Calculated properties

A 2D sheet of trigonal MoSSe in P3̄m1 (2L) was studied in GGA-PBE (remark: doubtful), where its electron affinity equals 5.1 eV.

The (0001) surface of rhombohedral Bi in R-3m (3.9 Å film) was studied in r²SCAN, where its electron affinity equals 4.1 eV.

The (11-20) surface of Al3NPAs in P3m1 (3.7 Å film) was studied in WC, where its electron affinity equals 3.9 eV.

Within GGA-PBE, a trigonal ordered AgGa₀.₅Al₀.₅O₂(112̄0) slab in P3̄m1 (6.0 Å thick film) is found to have an electron affinity of 4.4 eV.

a chalcopyrite CdSiAs₂(110) slab (6.3 Å thick film) was studied in GGA-PBEsol, where its electron affinity equals 4.7 eV. In experiments on CdSiAs2 (chalcopyrite, I-42d), the electron affinity is 3.85 eV.

Within PBE+D3, a 2D sheet of rhombohedral Sb₂SSeTe in R3m (1-layer) (remark: doubtful) is found to have an electron affinity of 4.5 eV.

Within HSE, a monoclinic La₃LuO₆(010) slab in Cm (3.8 Å thick film) is found to have an electron affinity of 1.1 eV.

Within LDA, a monoclinic ordered Bi₂S₁.₅Te₁.₅(010) slab in Cm (6.3 Å thick film) (remark: doubtful: the cell's symmetry or starting geometry may have kept it from a lower structure) is found to have an electron affinity of 4.3 eV.

Within GGA-PBE, a ferroelectric LiNbO₃(112̄0) slab in R3c (7.7 Å thick film) is found to have an electron affinity of 4.4 eV. When LiNbO3 (R3c) is measured, the electron affinity is 1.5 eV.

Within PBE+D3(BJ), a sheet of WSSe in R3m (3 layers) (remark: doubtful) is found to have an electron affinity of 5.4 eV.

Within PBE+D3(BJ), a 2D sheet of monoclinic ordered Mg₀.₅Zn₀.₅Cl₂ in C2/m (1-layer) is found to have an electron affinity of 3.1 eV.

The (100) surface of Ga3PAs2 in Imm2 (7.9 Å film) was studied in HSE06@PBE, where its electron affinity equals 3.7 eV.